Calculated properties

Task: estimate the rigid-ion Morse (force field) result for orthorhombic Zr2CaSrO6 [Pmn21].
Answer: ΔE_mix vs. Pnma SrZrO3 and Pnma CaZrO3 12.66 meV atom⁻¹

Q: What does rigid-ion Morse (force field) give for monoclinic Zr4CaSr3O12 [Pm]?
A: The ΔE_mix vs. Pnma SrZrO3 and Pnma CaZrO3 is 9.961 meV atom⁻¹.